DFT results

a learned potential run on MgPd3TlSb [P3m1, #156] finished: energy of the lowest competing structure found in a search relative to this crystal (both relaxed with a machine-learning potential, not DFT) = -12 meV/atom
a learned potential run on Na7O2(PO4) [P2_13, #198] finished: energy of the lowest competing structure found in a search relative to this crystal (both relaxed with a machine-learning potential, not DFT) = -18 meV/atom
a learned potential run on Nb2N3 [P-4m2, #115] finished: energy of the lowest competing structure found in a search relative to this crystal (both relaxed with a machine-learning potential, not DFT) = -30 meV/atom
a learned potential run on Au2Al3Si [Pn-3m, #224] finished: energy of the lowest competing structure found in a search relative to this crystal (both relaxed with a machine-learning potential, not DFT) = -20 meV/atom